DFT results

Formula & Symmetry & System & Method & Remark & Result \\
\hline
Co$_{2}$ZrSi$_{2}$ & I4/mmm & Cu$_\text{Si}$, 1 in 10 & r2SCAN+rVV10 & - & N(E) within ~0.4 eV of E$_{F}$ 0.523 states/eV per atom \\
Rb$_{2}$PdF$_{3}$Cl (110) & Amm2 & 5.3 Å film & PBEsol & - & E$_{vac}$ − E$_{VBM}$ 4.8 eV \\
Sn$_{2}$Pb$_{3}$HgSe$_{6}$ & C2/m & - & BEEF-vdW & doubtful: it includes the strain energy of another functional's geometry & formation energy from the elements -0.4 eV per atom \\
Fe$_{7}$GaN$_{2}$ & Fm$\bar{3}$m & S$_\text{N}$, 1 in 8 & mBEEF & - & N(E) within ~0.4 eV of E$_{F}$ 0.668 states/eV per atom; DOS spin polarization near E$_{F}$ -53.04 %; total spin moment per cell 63.48 μ_B; max. atomic spin moment m$_{s}$ 3.000 μ_B \\
Sc$_{2}$InAlN$_{4}$ & Cmmm & neutral Al$_\text{In}$, 48-atom cell, from the pure elements & rev-vdW-DF2 & doubtful: it includes the strain energy of another functional's geometry & formation enthalpy -2.6 eV \\
RbCdBiCl$_{6}$ & P312 & - & PBEsol & - & V/N 33 Å^3/atom \\
Fr$_{2}$PtI$_{6}$ & - & (111)-oriented film, about 13 Å thick (on the ordered crystal's own axes) & r²SCAN & - & E$_{vac}$ − E$_{VBM}$ 5.6 eV \\
Ag$_{2}$CdSiSeTe$_{3}$ & Cm & - & r²SCAN & doubtful & hole effective mass (harmonic mean over directions) 0.244 m_e \\
In$_{2}$AlGa$_{3}$P$_{6}$ & Cm & - & PBEsol & - & hole effective mass (harmonic mean over directions) 0.232 m_e; mixing energy relative to InGa$_{2}$P$_{3}$ and InAl$_{2}$P$_{3}$ in the C2/m structure -1.377 meV atom⁻¹ \\
YNi$_{2}$Ga (11$\bar{2}$0) & P6$_{3}$/mmc & 10.2 Å film & HSE06 & - & WF 4.0 eV \\
Ga2GeO5 & Pnnm & P substituting for O (site 2 of 4), 1 in 20 & B3LYP & - & calculated largest E$_{g}$ near the Fermi energy 2.368 eV; calculated energy gap between occupied and unoccupied states 2.368 eV; total spin moment per cell 1 μ_B; max. atomic spin moment m$_{s}$ 0.428 μ_B \\
FeCoHfSi$_{2}$ (100) & I$\bar{4}$m2 & 3.8 Å film & HISS & - & max. atomic spin moment m$_{s}$ 2.943 μ_B \\
ordered In$_{0.8}$Al$_{0.2}$As (100) & I$\bar{4}$ & 9.5 Å film & BEEF-vdW & doubtful: it includes the strain energy of another functional's geometry & surface energy per unit area 0.7 J m⁻² \\
ordered AlAs$_{0.875}$Sb$_{0.125}$ & Pmm2 & Si$_\text{Al}$ (site 6 of 6), 1 in 16 & r²SCAN & - & calculated largest E$_{g}$ near the Fermi energy 1.145 eV; calculated energy gap between occupied and unoccupied states 0.000 eV \\
Sb4SSeTe4 & R3m & neutral antisite S on the Se sublattice, relative to the pure elements, supercell of 40 atoms & optB86b-vdW & doubtful: it includes the strain energy of another functional's geometry & formation enthalpy 0.0 eV \\
CuAl7 & Fm-3m & neutral Al vacancy (next to 10 Al and 2 Cu), 64-atom cell & r²SCAN & - & N(E) within ~0.4 eV of E$_{F}$ 0.368 states/eV per atom \\
Ba$_{2}$Se$_{3}$ (110) & I4$_{1}$md & 10.7 Å film & r²SCAN & - & E$_{vac}$ − E$_{VBM}$ 4.9 eV \\
TaMo & C2/m & - & PBEsol & - & V/N 16 Å^3/atom \\
Zr2CoNiSb2 & I-42d & (110) surface, 8.5 Å film & r2SCAN+rVV10 & - & surface energy per unit area 1.6 J m⁻² \\
ZrRuFeSn & F-43m & - & MACE-MPA-0 (machine-learned potential) & - & modulus of rigidity (Hill average) 86.17 GPa; aggregate Young's modulus Y (VRH) 222.8 GPa; C11 260.0 GPa; C12 138.8 GPa; C44 109.1 GPa; VRH Poisson's ratio 0.293 \\
Mg2Cd4ZnSe7 & R3m & neutral Se vacancy (site 4 of 7), 42-atom cell, from the pure elements & PET-OMat-S (machine-learned potential) & - & formation enthalpy 2.7 eV \\
RuIrCu$_{2}$Al$_{8}$ & P422 & neutral V$_\text{Ir}$, 48-atom cell & rSCAN & - & N(E) within ~0.4 eV of E$_{F}$ 0.386 states/eV per atom \\
Cd$_{3}$SnSe$_{4}$ (100) & I$\bar{4}$2m & 6.2 Å film & HSE06 & - & surface energy per unit area 0.5 J m⁻² \\
GdLuTi$_{4}$Ir$_{4}$ & Cmmm & - & r²SCAN & - & formation energy from the elements -0.9 eV per atom \\